DFT results

| compound | case | method | remark | relative energy E_rel with the polar configuration as reference [meV per 4-atom cell] |
|---|---|---|---|---|
| an SnS-type monolayer of Ge2SSe (Ge and S above, Ge and Se below) | in a form with no polar shift, on the polar form's lattice | DFT (PBEsol) | not checked against measurements | 77.36 |